At the PET-OMat-S (machine-learned potential) level, the (101) surface of CuO (P42/mmc) (7.5 Å film) shows a surface formation energy of 0.67 J m⁻².

At the DFT (PBEsol) level, a neutral vacancy on the N sublattice (next to 4 Al) in ordered In0.2Ga0.4Al0.4N (Cm) (30-atom supercell, elemental reference states) (remark: doubtful: it relaxed to a cell whose proportions differ from the given one's by over 8%) shows a defect formation enthalpy ΔH_f of 5.27 eV.

At the DFT-LDA level, the (11-20) surface of In3Ga2P2As3 (R3m) (4.1 Å film) shows an electron affinity χ of 3.73 eV.

At the BLYP+D3 level, N replacing O (next to 1 In and 3 Zn) in MgZn2In2O6 (R3m) (doped with 16.7% nitrogen) (remark: doubtful) shows a total spin magnetic moment of the cell of 0.401 Bohr magnetons and a maximum local spin moment of 0.287 Bohr magnetons.

At the PET-OMat-S (machine-learned potential) level, ordered In0.5Al0.5N (P3m1) shows a G_Hill of 80.94 GPa, a Young's modulus E in the Hill approximation of 205.3 GPa, a c11 of 254.5 GPa, a c12 of 92.14 GPa, a c13 of 80.26 GPa and a c33 of 317.0 GPa.

According to r2SCAN+rVV10, a two-dimensional structure of 3R-gallium selenide (1 layer thick) has an electron affinity χ of 3.65 eV. Measurements on GaSe (phase not stated) find an electron affinity of 3.35 eV.

According to DFT (PBEsol), a rocksalt zirconium nitride(0 0 1) slab (slab thickness = 11.4 Å) has a mean density of states in a window of roughly ±0.2 eV centred on E_F of 0.345 states/eV per atom.

According to r2SCAN meta-GGA, an ordered ZnS0.6Te0.4(1 0 0) slab (C2) (slab thickness = 17.8 Å) has an ionization potential (IP) of 5.67 eV.

According to DFT (PBEsol), Cu2ZrWO6 (R-3) has a bulk elastic modulus of 221 GPa.

At the MACE-MPA-0 (machine-learned potential) level, a Mg2Ni(1 0 1) slab (I4/mcm) (slab thickness = 7.9 Å) shows a surface formation energy of 0.99 J m⁻².

According to revPBE, the (0001) surface of D019 Ti3In (P63/mmc) (9.5 Å film) (remark: doubtful: it includes the strain energy of another functional's geometry) has a surface formation energy of 1.64 J m⁻².

At the DFT-LDA level, a neutral vacancy on the S sublattice (site 1 of 3) in Pb3S2Se (P-1) (36-atom supercell, elemental reference states) (remark: doubtful: it includes the strain energy of another functional's geometry) shows a defect formation enthalpy ΔH_f of 2.64 eV.